Computed values

According to DFT (r2SCAN), the Al-Sc compound Al₃Sc (Pm-3m) (L1_2, 4 GPa constant pressure, tensile load along [111], other stress components relaxed, stress and strain referenced to the state under pressure) (remark: past the first instability in r2SCAN) has a lateral strain ε_lat parallel to [1-10] at 17.5% axial extension of -1.6 %, a lateral strain ε_lat parallel to [1-10] at 20% axial extension of -1.7 %, a lateral strain ε_lat parallel to [1-10] at 22.5% axial extension of -1.8 %, a lateral strain ε_lat parallel to [1-10] at 25% axial extension of -2.0 %, a lateral strain ε_lat parallel to [1-10] at 27.5% axial extension of -2.0 % and a lateral strain ε_lat parallel to [1-10] at 30% axial extension of -2.0 %.
According to DFT (r2SCAN), Ti5Si3 (P63/mcm) (Mn5Si3-type structure, in tension along [10-10], other stresses relaxed) (remark: past the first instability in r2SCAN) has a lateral strain ε_lat parallel to [-12-10] at 20% axial extension of -5.1 %, a lateral strain ε_lat parallel to [-12-10] at 22.5% axial extension of -5.8 %, a lateral strain ε_lat parallel to [-12-10] at 25% axial extension of -6.5 %, a lateral strain ε_lat parallel to [-12-10] at 27.5% axial extension of -7.3 % and a lateral strain ε_lat parallel to [-12-10] at 30% axial extension of -7.0 %.
According to DFT (r2SCAN), the Nb-Al compound NbAl₃ (I4/mmm) (D0_22, constant P = 4 GPa, tension ∥ [001], other stress components relaxed, stress and strain relative to the hydrostatically compressed cell) (remark: past the first instability in r2SCAN) has a lateral strain ε_lat normal to the plane containing the load axis and [100] at 17.5% longitudinal tensile strain of -1.5 %, a lateral strain ε_lat normal to the plane containing the load axis and [100] at 20% longitudinal tensile strain of -1.6 %, a lateral strain ε_lat normal to the plane containing the load axis and [100] at 22.5% longitudinal tensile strain of -1.7 %, a lateral strain ε_lat normal to the plane containing the load axis and [100] at 25% longitudinal tensile strain of -1.9 %, a lateral strain ε_lat normal to the plane containing the load axis and [100] at 27.5% longitudinal tensile strain of -2.0 % and a lateral strain ε_lat normal to the plane containing the load axis and [100] at 30% longitudinal tensile strain of -2.1 %.
At the DFT (r2SCAN) level, ordered Sc-for-Ru substitution (1 per 16 Ru sites) in Ru (P6₃/mmc) (Ru₁₅Sc (P-6m2), uncharged cell, stretched in the [0001] direction with all other strains free to relax) (remark: run without spin, though a magnetic state lies lower at the highest stress) shows a lateral strain ε_lat normal to the plane containing the load axis and [2-1-10] at 1% longitudinal tensile strain of -0.2 %, a lateral strain ε_lat normal to the plane containing the load axis and [2-1-10] at 2.5% longitudinal tensile strain of -0.6 %, a lateral strain ε_lat normal to the plane containing the load axis and [2-1-10] at 5% longitudinal tensile strain of -1.1 %, a lateral strain ε_lat normal to the plane containing the load axis and [2-1-10] at 7.5% longitudinal tensile strain of -1.5 %, a lateral strain ε_lat normal to the plane containing the load axis and [2-1-10] at 10% longitudinal tensile strain of -1.9 % and a lateral strain ε_lat normal to the plane containing the load axis and [2-1-10] at 12.5% longitudinal tensile strain of -2.4 %.
According to DFT (r2SCAN), hafnium silicide (HfSi₂) (Cmcm) (C49 (axes c < a < b), relaxed uniaxial tension in the [001] direction) (remark: past the first instability in r2SCAN) has a lateral strain ε_lat parallel to [100] at 12.5% axial extension of -2.8 %, a lateral strain ε_lat parallel to [100] at 15% axial extension of -3.2 %, a lateral strain ε_lat parallel to [100] at 17.5% axial extension of -3.6 %, a lateral strain ε_lat parallel to [100] at 20% axial extension of -4.3 %, a lateral strain ε_lat parallel to [100] at 22.5% axial extension of -4.8 % and a lateral strain ε_lat parallel to [100] at 25% axial extension of -5.8 %.